Calculated properties

Compound; System; Method; Remark; 0 K thermochemical limit for the reaction [eV]
gas-phase dissociative ionization e⁻ + AlH2Me → AlHMe + H⁺ + 2 e⁻; -; ωB97M-V//ωB97X-D3(BJ); not checked against measurements; 17.12
the gas-phase dissociative ionization e⁻ + SnCl2(NH3) → SnCl2 + NH3⁺ + 2 e⁻; -; PBE0-D3(BJ)//ωB97X-D3(BJ); not checked against measurements; 10.94
gas-phase ion-pair formation e⁻ + InMe2(OSiH3) → InMe2⁺ + SiH3O⁻ + e⁻; -; r2SCAN-D4//ωB97X-D3(BJ); not checked against measurements; 6.90
dissociative electron ionisation of an isolated SiCl₂BrI molecule giving neutral SiClBrI, Cl⁺ and 2 outgoing electrons; -; ωB97M-V//ωB97X-D3(BJ); not checked against measurements; 17.53
gas-phase ion-pair formation e⁻ + ZnEtF → ZnEt⁺ + F⁻ + e⁻; -; ωB97M-V//ωB97X-D3(BJ); not checked against measurements; 9.12
Ru(CO)₃⁺ + Br + 2e⁻ channel in electron ionization of gaseous RuBr(CO)₃; -; PBE0-D3(BJ)//ωB97X-D3(BJ); not checked against measurements; 10.53
gas-phase dissociative electron attachment e⁻ + MoCpH → MoCp + H⁻; -; ωB97M-V//ωB97X-D3(BJ); "not checked against measurements; a ground state's spin is unsure"; 2.35
gas-phase dissociative ionization e⁻ + GeMeI2 → GeMeI⁺ + I + 2 e⁻; -; ωB97M-V//ωB97X-D3(BJ); not checked against measurements; 9.80
gas-phase dissociative ionization e⁻ + Ti(NEtMe)3 → Ti(NEtMe)2 + NEtMe⁺ (rearranged) + 2 e⁻; -; ωB97M-V//ωB97X-D3(BJ); not checked against measurements; 8.71
the gas-phase dissociative ionization e⁻ + CF3OCH3 → CF3O⁺ (much stretched) + CH3 + 2 e⁻; parent molecule: methyl trifluoromethyl ether; CCSD(T)//ωB97X-D3(BJ); DFT may falsely share the charge between the ion's pieces; 16.94
dissociative electron attachment to gas-phase AgO producing Ag⁻ and O; -; r2SCAN-D4//ωB97X-D3(BJ); not checked against measurements; 0.97
the gas-phase dissociative ionization e⁻ + Te(NMe2)(OH) → Te(OH) + NMe2⁺ + 2 e⁻; -; B2GP-PLYP-D3(BJ)//ωB97X-D3(BJ); "not checked against measurements; a ground state's spin is unsure; the ion is taken intact, though it has a lower isomer"; 10.81
gas-phase dissociative electron attachment e⁻ + Htriaz → (CH3)2CHNNNH⁻ + iPr; parent molecule: 1,3-diisopropyltriazene; ωB97M-V//ωB97X-D3(BJ); not checked against measurements; 1.42
the gas-phase dissociative electron attachment e⁻ + NiS → Ni⁻ + S; -; CCSD(T)//ωB97X-D3(BJ); "not checked against measurements; some of this molecule's thresholds have a large triples correction"; 2.29
LaF₂⁺ + F + 2e⁻ channel in electron ionization of gaseous LaF₃; -; ωB97M-V//ωB97X-D3(BJ); not checked against measurements; 12.29
gas-phase dissociative electron attachment e⁻ + MgCp(NCO) → MgCp + NCO⁻; -; r2SCAN-D4//ωB97X-D3(BJ); not checked against measurements; 1.35
gas-phase dissociative electron attachment e⁻ + ZnMe(vinyl) → Zn(vinyl) + CH3⁻; -; CCSD(T)//ωB97X-D3(BJ); not checked against measurements; 3.21
formation of the loosely bound complex AlCl₂(CO)⁻ and a free Cl atom by DEA to AlCl₃(CO) in the gas phase; -; CCSD(T)//ωB97X-D3(BJ); not checked against measurements; 2.99
the gas-phase dissociative ionization e⁻ + AlCl2(NCO) → AlCl(NCO) + Cl⁺ + 2 e⁻; -; ωB97M-V//ωB97X-D3(BJ); not checked against measurements; 18.09
WBr₃⁺ + Cl + 2e⁻ channel in electron ionization of gaseous WClBr₃; -; PBE0-D3(BJ)//ωB97X-D3(BJ); "not checked against measurements; a ground state's spin is unsure"; 11.86
gas-phase ion-pair formation e⁻ + GeHEt3 → GeHEt2⁻ + C2H5⁺ + e⁻; -; PBE0-D3(BJ)//ωB97X-D3(BJ); not checked against measurements; 10.04
gas-phase dissociative electron attachment e⁻ + SiCpMe → SiCp + CH3⁻; -; r2SCAN-D4//ωB97X-D3(BJ); not checked against measurements; 2.82
Cu(PF₃)⁺ + Cl + 2e⁻ channel in electron ionization of gaseous CuCl(PF₃); -; B2GP-PLYP-D3(BJ)//ωB97X-D3(BJ); not checked against measurements; 11.47
gas-phase ion-pair formation e⁻ + HfCp2(OMe) → HfCp2⁺ + OCH3⁻ + e⁻; -; PBE0-D3(BJ)//ωB97X-D3(BJ); not checked against measurements; 8.75